Computed values

When the cesium sodium bismuth selenide Cs4NaBiSe (R3m, no. 160) is calculated with DFT-HSE06, the enthalpy of formation is -0.67 eV/atom.
We ran DFT-PBE on the yttrium rhodium phosphide YRhP (P63/mmc, no. 194) and found that its enthalpy of formation is -1.25 eV/atom.
We ran DFT-PBEsol on LaZn2Si2 (I4/mmm) and found that its enthalpy of formation is -0.48 eV/atom.
When Rb2Po2O5 (Imm2) is calculated with DFT-r2SCAN, the enthalpy of formation is -1.29 eV/atom.
We ran r2SCAN+rVV10 on KB2F7 (Pc, no. 7) and found that its enthalpy of formation is -3.17 eV/atom.
We ran BEEF-vdW on the lead indium iodide PbInI3 (R-3, no. 148) and found that its enthalpy of formation is -0.62 eV/atom.
When K2BrCl (R-3m, no. 166) is calculated with r2SCAN+rVV10, the enthalpy of formation is -2.13 eV/atom.
We ran DFT-HSE06 on elpasolite cesium silver indium chloride and found that its enthalpy of formation is -1.53 eV/atom.
When the sodium lanthanum tantalum oxide NaLa2TaO6 (P21/c, no. 14) is calculated with DFT-r2SCAN, the enthalpy of formation is -3.35 eV/atom.
When LiGaCl4 (lithium tetrachlorogallate) (P21/c, no. 14) is calculated with r2SCAN+rVV10, the enthalpy of formation is -1.66 eV/atom.
We ran DFT-r2SCAN on intermetallic CaCdPb2 (P4/mmm, no. 123) and found that its enthalpy of formation is -0.36 eV/atom.
We ran r2SCAN+rVV10 on tetragonal AgI (P4/nmm) and found that its enthalpy of formation is -0.27 eV/atom. Measurements on AgI (phase not stated) find a formation enthalpy of -62 kJ/mol (298 K).
We ran r2SCAN+rVV10 on CsGeCl3 (cesium germanium chloride) (Cmc21, no. 36) and found that its enthalpy of formation is -1.60 eV/atom.
We ran r2SCAN+rVV10 on the sodium barium antimonide NaBaSb (Pnma, no. 62) and found that its enthalpy of formation is -1.06 eV/atom.
When ZrBH (R-3m, no. 166) is calculated with DFT-PBE, the enthalpy of formation is -0.79 eV/atom.
When RbSrAs (P-6m2) is calculated with r2SCAN+rVV10, the enthalpy of formation is -0.70 eV/atom.
When intermetallic MgSn (P4/mmm, no. 123) is calculated with DFT-PBEsol, the enthalpy of formation is -0.16 eV/atom.
When TaSeS (P21/m, no. 11) is calculated with DFT-r2SCAN, the enthalpy of formation is -1.04 eV/atom.
When AlSrSiN3 (Cc, no. 9) is calculated with DFT-r2SCAN, the enthalpy of formation is -1.47 eV/atom.
When LiGeCl3 (R3c) is calculated with DFT-r2SCAN, the enthalpy of formation is -1.30 eV/atom.
When AgK2AsCl6 (Fm-3m, no. 225) is calculated with DFT-HSE06, the enthalpy of formation is -1.22 eV/atom.
We ran DFT-HSE06 on CuAlAsI (R3m) and found that its enthalpy of formation is -0.41 eV/atom.
When the calcium chromium boride CaCrB4 (Cmmm, no. 65) is calculated with DFT-r2SCAN, the enthalpy of formation is -0.44 eV/atom.
We ran r2SCAN+rVV10 on Te (Pm-3m) and found that its enthalpy of formation is 0.07 eV/atom. In the lab, Te (amorphous) shows a formation enthalpy of 2.7 kcal/mol (298 K, amorphous precipitate).